- TiRhSb [No. 216], at the lattice parameters of TiRhBi: PBEsol calculated band gap Eg 0.71 eV
- YIrP2 [No. 119], at the lattice parameters of YNiP2: HSE06 calculated band gap Eg 0.00 eV
- BaMgGa [No. 129], at the lattice parameters of BaMgSi: HISS calculated band gap Eg 0.00 eV
- BaPb2F6 [Immm]: DD-r2SCANH calculated band gap Eg 7.58 eV